Simulation summary

Compound; System; Functional; Remark; Result
reaction hfac* → CHC(CF3)O* + CF3CO* on Ir(111); hfac: hexafluoroacetylacetonate; RPBE//rev-vdW-DF2; not checked against measurements; reaction energy at infinite separation of the adsorbed species -1.02 eV
bond-breaking step that turns adsorbed N(CH3)2 into adsorbed CH3NCH2 plus hydrogen adatom on Co/Si-terminated CoSi(100); -; optB88-vdW//rev-vdW-DF2; not checked against measurements; reaction energy at infinite separation of the adsorbed species 0.32 eV
loss of one H atom from adsorbed CCHCHCHO to the Ru(10-11) surface, leaving CCHCHCO* and H*; -; rev-vdW-DF2; not checked against measurements; reaction energy at infinite separation of the adsorbed species -0.43 eV
bare W(110); reaction OctSH → C8H17S* + H* (OctSH = 1-octanethiol), 1.48 nm² cell; r2SCAN+rVV10; not checked against measurements; reaction energy from the separated reactants to the adsorbed products, with the surface annealed -4.27 eV
dissociation of adsorbed H2 into 2 adsorbed H atoms on Cu(111); -; rev-vdW-DF2; not checked against measurements; reaction energy at infinite separation of the adsorbed species -0.37 eV
amorphous Al2O3 with 7.2 OH/nm²; "reaction C3H9Si* + H2O → C3H10OSi + H* at a full inhibitor layer of (dimethylamino)trimethylsilane (bound by SiMe3(NMe2) + H* → SiC3H9* + C2H7N; 2.7 per nm²), 1.11 nm² cell"; ωB97M-V//r2SCAN+rVV10; "r2SCAN+rVV10 missed its lab check on layers' densities and losses; one patch of a glass that a learned potential made; the slab has a lower form"; "reaction energy from the separated reactants to the adsorbed products 0.17 eV; reaction energy to the fully separated products, referenced to the separated reactants 0.58 eV; by-product desorption energy 0.41 eV"
the reaction SiH3Br* → SiH3* + Br* on Si-terminated Mo3Si(110); -; rev-vdW-DF2; not checked against measurements; reaction energy at infinite separation of the adsorbed species -0.06 eV
H2O* → OH* + H* on the Si-terminated Mo5Si3(110) surface; -; RPBE//rev-vdW-DF2; not checked against measurements; reaction energy at infinite separation of the adsorbed species -0.96 eV
amorphous SiO2 with 4.1 OH per nm²; "reaction Mo(CO)6 → Mo(CO)5* + CO at a full inhibitor layer of CF3COOH (bound by CF3COOH + OH* → C2O2F3* + H2O; 3.4 per nm²), 1.45 nm² cell"; rev-vdW-DF2//r2SCAN+rVV10; "not checked against measurements; one patch of a glass that a learned potential made; the slab has a lower form"; "reaction energy from the separated reactants to the adsorbed products 1.17 eV; reaction energy to the fully separated products, referenced to the separated reactants 1.31 eV"
reaction MoO2(acac)2* + O* → MoO2(acac)* + CH3C(O)2CHC(CH3)O* on Mo(110); acac: acetylacetonate; RPBE//rev-vdW-DF2; this method puts whole depositions too far uphill; reaction energy at infinite separation of the adsorbed species 0.94 eV
organosilicate glass (SiCOH) with one methyl group to three Si (modelled as Si30C10O55H30); reaction Si-CH3 + H2O → Si-OH + CH4 of one molecule with one Si-CH3 bond, at one 1.83 Å bond picked for a low transition state, with the attacked Si bonded to 3 O and 1 C, and the leaving C to 3 H and 1 Si at angles of 109°, 111° and 113° to the bond; r2SCAN+rVV10; "this method missed its lab check on reaction energies; the glass is a bond-switching model"; final-state energy relative to the free reactant molecule and pristine glass (by-product in the gas phase, negative if exoergic) -1.25 eV
the reaction CCHCHCHC* → CHCHCHC* + C* on Si/Ti-terminated C54-TiSi2(131) (axes a < b < c); -; r2SCAN+rVV10//rev-vdW-DF2; "not checked against measurements; the surface itself rearranges"; reaction energy at infinite separation of the adsorbed species 0.25 eV